DFT results

F on O's site next to Hf on Zr's site in monoclinic ZrO2 (P21/c) (charge +1, on the O site with 3 Zr at 2.05 to 2.16 Å) was studied in DFT-r2SCAN (remark: such values missed their lab check, which had only other elements), where its initial-state Zr 3d BE shift vs. pristine bulk (one atom, 2.8 Å from defect center) equals 0.35 eV, its initial-state Zr 3d BE shift vs. pristine bulk (one atom, 3.2 Å from defect center) equals 0.45 eV and its initial-state Zr 3d BE shift vs. pristine bulk (one atom, 5.3 Å from defect center) equals 0.22 eV.